With LDA, we obtain for a neutral aluminum self-interstitial in dhcp Al [P63/mmc] (48-atom cell, from the pure elements) (remark: doubtful: it includes the strain energy of another functional's geometry) an E_f of 2.01 eV.